In₃Na₅O₄ (space group Cm) | PBEsol | density of electronic states g(E) within roughly 0.4 eV on either side of the Fermi level 0.191 states/eV per atom
Pt₃In₂ (space group P6₃/mmc), -2.25% strain applied along the [0001] axis | revPBE | density of electronic states g(E) within roughly 0.4 eV on either side of the Fermi level 0.199 states/eV per atom
CdCu₃O₄ (space group Cm) | PBE | density of electronic states g(E) within roughly 0.4 eV on either side of the Fermi level 0.832 states/eV per atom
Ta₅HfC₃Si₃ (space group Cm), under biaxial strain of -3% in the (001) plane | r2SCAN | density of electronic states g(E) within roughly 0.4 eV on either side of the Fermi level 0.358 states/eV per atom
Be₃Ti (space group R3̄m), +1.6% strain applied along the [112̄0] axis | r2SCAN | density of electronic states g(E) within roughly 0.4 eV on either side of the Fermi level 0.334 states/eV per atom | spin polarisation near the Fermi level 0.12 % | largest atomic spin magnetic moment 0.753 μ_B
La₂ScTl₉ (space group P3̄m1), using the La₂ScIn₉ cell parameters | PBEsol | density of electronic states g(E) within roughly 0.4 eV on either side of the Fermi level 0.475 states/eV per atom
Mo3VS7Se (space group Cm), at 2 GPa | PBE+D3(BJ) (remark: doubtful) | density of electronic states g(E) within roughly 0.4 eV on either side of the Fermi level 0.253 states/eV per atom
FeZnTe₂ (space group P4̄m2) | PBEsol (remark: doubtful) | density of electronic states g(E) within roughly 0.4 eV on either side of the Fermi level 0.701 states/eV per atom
TiCoSi (space group Pnma), -3% strain applied along the [010] axis | LDA (remark: doubtful: the average over energy may be far from the value at the Fermi level itself, and can even change the other way) | density of electronic states g(E) within roughly 0.4 eV on either side of the Fermi level 0.756 states/eV per atom
Zr3Mo2Si3 (space group P63/mcm), on the lattice of Zr3Ti2Si3 | RPBE | density of electronic states g(E) within roughly 0.4 eV on either side of the Fermi level 0.604 states/eV per atom
vanadium(IV) oxide (space group Pmc2₁) | PBE (remark: not the ground state) | density of electronic states g(E) within roughly 0.4 eV on either side of the Fermi level 0.670 states/eV per atom | largest atomic spin magnetic moment 0.667 μ_B
MoVSn₂Se₈ (space group P2/m) | r2SCAN+rVV10 | density of electronic states g(E) within roughly 0.4 eV on either side of the Fermi level 0.535 states/eV per atom
Zr₂CN (space group C2/c) | PBE | density of electronic states g(E) within roughly 0.4 eV on either side of the Fermi level 0.263 states/eV per atom | energy relative to the C2/m ordering -0.216 meV atom⁻¹
TaW₂MoS₈ (space group P3m1) | r2SCAN | density of electronic states g(E) within roughly 0.4 eV on either side of the Fermi level 0.165 states/eV per atom
Co₆ZrSiGe₅ (space group P6mm), under an applied pressure of 5 GPa | PBEsol | density of electronic states g(E) within roughly 0.4 eV on either side of the Fermi level 0.673 states/eV per atom
RuCo₃Si₈ (space group C2/m), under an applied pressure of 4.5 GPa | revTPSS | density of electronic states g(E) within roughly 0.4 eV on either side of the Fermi level 0.380 states/eV per atom